Computed values

Formula  Space group  System  Theory  Remark  Result  experimental value
triclinic C₃₂H₂₆P₂O₄  #2  -  vdW-DF3-opt2  doubtful  directionally averaged hole effective mass (harmonic mean) 8.687 m0  -
B-type Y₂O₃  -  P = 20 GPa  GGA-PBEsol  -  directionally averaged hole effective mass (harmonic mean) 1.674 m0; median photon energy hν for optical transitions 9.372 eV  -
trigonal Cd₃Zn₃Se₅Te  #156  (0001) in-plane biaxial strain of +1.6%, no out-of-plane cell relaxation  r²SCAN  doubtful: two programs disagree under PBEsol  directionally averaged hole effective mass (harmonic mean) 0.315 m0  -
monoclinic Cs₂HfCl₄Br₂  #12  -  HSE06  doubtful  directionally averaged hole effective mass (harmonic mean) 3.143 m0  -
AlCuS2  R-3m  -  mBEEF  -  directionally averaged hole effective mass (harmonic mean) 0.777 m0  AlCuS2 (I-42d): hole mass = 1.1 m_e (single crystal, heavy holes, topmost valence band V1, from exciton translation mass 1.0-1.3, exciton reflectivity analysis)
trigonal Cd₃Mg₃S₂Se₄  #156  -  GGA-PBEsol  -  directionally averaged hole effective mass (harmonic mean) 0.439 m0  -
orthorhombic HgAs₂  #33  same cell size and shape as ZnAs₂  TASK  doubtful  directionally averaged hole effective mass (harmonic mean) 0.331 m0  -
rhombohedral NaBe₄As₃  #166  -  SCAN+rVV10  -  directionally averaged hole effective mass (harmonic mean) 0.328 m0  -
CTe2  P42/mnm  -  r²SCAN+rVV10  -  directionally averaged hole effective mass (harmonic mean) 0.483 m0  -
orthorhombic H₄Hg₂N₂BrCl  #25  -  GGA-PBEsol  doubtful  directionally averaged hole effective mass (harmonic mean) 0.784 m0  -
tetragonal LaNbO₄  #88  -  HSE06  doubtful  directionally averaged hole effective mass (harmonic mean) 2.112 m0  -
Pb2ZnSn3S6  C2/m  on the lattice of Pb2CdSn3S6  r²SCAN  -  directionally averaged hole effective mass (harmonic mean) 0.300 m0  -
cubic double perovskite Pb₂ScNbO₆  -  -  LDA  doubtful  directionally averaged hole effective mass (harmonic mean) 0.721 m0  -
rhombohedral Ge₃AsO₄F₃  #146  -  GGA-PBEsol  doubtful  directionally averaged hole effective mass (harmonic mean) 2.405 m0  -
tetragonal Y₃O₄At  #123  -  r²SCAN  -  directionally averaged hole effective mass (harmonic mean) 1.173 m0; median photon energy hν for optical transitions 7.535 eV  -
tetragonal KLiSn₄Cl₁₀  #97  P = 4.5 GPa  GGA-PBEsol  -  directionally averaged hole effective mass (harmonic mean) 0.854 m0  -